1. Ag (space group Fm-3m), dissolved Li: optB86b-vdW on r²SCAN geometries (remark: the same calculation in r2SCAN missed its lab check on differences between solutes) Q_vac (equilibrium, from the most stable site) 1.56 eV
2. bare zinc-blende ZnS(110), O atom (bonded to H and C, and to Zn of the surface; donating an H bond to S) of intact adsorbed MeOH, coverage 0.82 per nm²: r²SCAN ΔSCF on r²SCAN+rVV10 geometries (remark: not checked against measurements) O 1s BE shift from O bonded to H and C in methanol vapor -0.25 eV, initial-state part of the O 1s shift (relative to O bonded to H and C in gaseous MeOH) 1.98 eV, final-state (screening) part of the O 1s shift (relative to O bonded to H and C in gaseous MeOH) -2.23 eV